Task: estimate the r2SCAN+SOC result for RuPt4NiGe4 (Amm2, no. 38).
Answer: average DOS within approximately ±0.4 eV of the Fermi level 0.458 states/eV per atom

Task: estimate the r2SCAN+rVV10 result for the Co_Ni defect in Ti2Ni2Al (P4/mbm, no. 127) (1 in 12) (remark: doubtful: it includes the strain energy of another functional's geometry).
Answer: energy of substitution 0.4 eV

Task: estimate the LDA result for Tl2SiSe3 (P-1, no. 2) (remark: doubtful: it includes the strain energy of another functional's geometry).
Answer: formation energy per atom -0.4 eV/atom

Q: What does PET-MAD-S 1.6 (machine-learned potential) give for the (110) surface of SrCaO2 (P4/mmm) (12.4 Å film)?
A: The surface energy per unit area is 0.6 J/m^2.

Task: estimate the PBEsol+DMFT result for the (001) surface plane of Nb2O2F3 (C2/c, no. 15) (5.4 Å film).
Answer: highest long-lived on-site d-electron moment in the paramagnetic (PM) phase 0.807 μ_B and maximum instantaneous local moment of a d shell 1.495 μ_B

Task: estimate the PBEsol result for CaZnSiGeN4 (I-4).
Answer: ⟨ε∞⟩ 5.638, direction-averaged n(0) 2.374 and birefringence (ne − no) -0.028

Q: What does HLE16 give for a nanosheet of Sn2SSe3 (Cm, no. 8) (1 layer)?
A: The calculated bandgap is 1.4 eV.

Task: estimate the HSE06 result for the F_O defect (site 3 of 3) in Ca3Cu2O5 (Immm, no. 71) (10% F) (remark: doubtful: the average over energy may be far from the value at the Fermi level itself, and can even change the other way).
Answer: average DOS within approximately ±0.4 eV of the Fermi level 0.149 states/eV per atom

Task: estimate the optB88-vdW result for Ta2V2CN3 (P3m1).
Answer: average DOS within approximately ±0.4 eV of the Fermi level 0.702 states/eV per atom

Task: estimate the r2SCAN+SOC result for the (110) surface plane of cubic CaAuBi (4.8 Å film) (remark: doubtful: the gap is so narrow that the bands may be crossed or inverted).
Answer: calculated bandgap 0.1 eV

Task: estimate the vdW-DF-cx result for the (101) surface plane of IrPtSn4 (P4/mmm, no. 123) (14.8 Å film) (remark: doubtful: it includes the strain energy of another functional's geometry).
Answer: surface energy per unit area 0.9 J/m^2

Q: What does MS-B86bl give for Hf substituting for Sc in ScIn (P4/mmm) (1 in 16)?
A: The average DOS within approximately ±0.4 eV of the Fermi level is 0.836 states/eV per atom.